According to rev-vdW-DF2, GeSiCSn (space group R3m) has a formation energy per atom of 0.20 eV atom⁻¹. At the GGA-PBEsol level, CaFe2P2 (space group I4/mmm, #139) shows a theoretical VBM–CBM gap of 0.00 eV. According to EAM (force field), FePt2Ni (space group P4/mmm, #123) (+3% biaxial strain in (110), no Poisson relaxation) has a total energy per atom referenced to zero strain of 31.26 meV atom⁻¹ and a direction-averaged in-plane stress σip (positive for tension) of 12.45 GPa. According to GGA-PBE, Co2Au (space group I4/mmm, #139) has a formation energy per atom of 0.16 eV atom⁻¹. At the PET-MAD-S 1.6 (machine-learned potential) level, HfGeSi4N8 (space group I-4, #82) ((001)-plane biaxial strain: -3%) shows an atomic volume of 10.5 A^3/atom. According to PBEsol+D3, MgZnO2 (space group R-3m, #166) has a ΔE relative to the P-3m1 configuration of -4.433 meV atom⁻¹. According to GGA-PBE, InFeNiO4 (space group R3m, #160) has a density ρ of 5.834 g/cm³, an average nearest-neighbor distance of 2.002 Å, a lattice parameter along the a axis of 3.393 Å, a c-axis lattice parameter of 25.13 Å and a ⟨d⟩ from the Ni site to its 5 NNs of 2.023 Å. According to r²SCAN, PbSi2N4 (space group P21/m, #11) has an atomic volume of 12.9 A^3/atom.